Computed values

Formula; Case; Method; Remark; Lower limit of log10 of the uptake rate on Mo(110) over that on SiO2 (150 °C); Lower limit of log10 of the uptake rate on Mo(110) over that on SiO2 (250 °C); Lower limit of log10 of the uptake rate on Mo(110) over that on SiO2 (350 °C); Upper limit of log10 of the uptake rate on Mo(110) over that on SiO2 (150 °C); Upper limit of log10 of the uptake rate on Mo(110) over that on SiO2 (250 °C); Upper limit of log10 of the uptake rate on Mo(110) over that on SiO2 (350 °C)
bare Mo(110) surface relative to amorphous SiO2 with 4.1 OH nm⁻²; "initial uptake of tricarbonyl(cycloheptatriene)molybdenum after the inhibitor ethanol (100 Pa; a full layer wherever it stays), precursor partial pressure 10 Pa"; transition-state theory on optB88-vdW//r²SCAN+rVV10 (no better than guessing on published processes); "r2SCAN+rVV10 missed its lab check on sticking probabilities; first steps on ideal surfaces, not a film's selectivity; one patch of a glass that a learned potential made; the limits are for a further step that takes 1 s or no time; the slab has a lower form; this approach missed its lab check on selectivity; uptake on Mo(110) is rough; uptake on SiO2 may be too low"; -22.9; -17.3; -14.9; -19.2; -13.6; -9.8